At the DFT-r2SCAN level, MoCoNi3 (Cm, No. 8) shows a magnetic moment per atom of 0.44 Bohr magnetons per atom.

According to DFT-r2SCAN, Sc8Ge3PS4 (R-3m, No. 166) has an atomic volume of 19.2 Å³/atom.

According to r2SCAN+rVV10, C20H24CoN14O4 (P-1) has a DOS effective mass md* of the conduction band of 9.2 m_e, a conduction band effective density of states Nc at 300 K of 7.1e+20 cm⁻³, a splitting between the lowest CB and the next like-spin CB of 0.96 eV, an absolute energy difference between the majority- and minority-spin conduction band edges of 0.99 eV, a hole DOS mass mdh of 12 m_e and a NV (300 K) of 1e+21 cm⁻³.

According to DFT-r2SCAN, Nb6FeCo (Pm-3, No. 200) has a 4d orbital population per Nb atom (occupied states) of 4.3, a centre of gravity of the occupied Nb 4d states with respect to the Fermi energy of -2.09 eV, a 3d orbital population per Co atom (occupied states) of 7.7, a centre of gravity of the occupied Co 3d states with respect to the Fermi energy of -2.25 eV, a 3d orbital population per Fe atom (occupied states) of 6.6 and a centre of gravity of the occupied Fe 3d states with respect to the Fermi energy of -2.51 eV.